Within PBEsol+D3(BJ), Ga4NP3 (P-43m, no. 215) (remark: doubtful: it includes the strain energy of another functional's geometry) is found to have an energy relative to the composition-weighted average of GaP and GaN in their F-43m forms of 150.8 meV atom⁻¹.